- TlTaO3 (space group C2/m, #12): a calculation of effective masses (r²SCAN on HSE06's structure, without spin-orbit coupling) VB1–VB2 splitting at the VBM 0.23 eV
- Ca8Ta11SbO38(010) surface (space group P2, #3): r²SCAN surface energy γ 1.07 J/m²
- In2TeSe4 (space group I4/m): r²SCAN+rVV10 B0 25 GPa
- Cu3Au-type TiIr3(111) surface: RPBE Ead of O using RPBE -0.34 eV, Ead of N using RPBE -1.08 eV, nitrogen adsorption energy minus oxygen adsorption energy calculated with the RPBE functional -0.738 eV